{"formula": "monoclinic ordered MoS1.25Se0.75", "sg": "Pm", "case": "Pm ordering, 35% unlike pairs", "xc": "GFN1-xTB (tight binding)", "remark": "doubtful: it relaxed to a cell whose proportions differ from the given one's by over 8%", "total energy with respect to the Pm configuration with 50% unlike-atom pairs [meV per atom]": 4.795}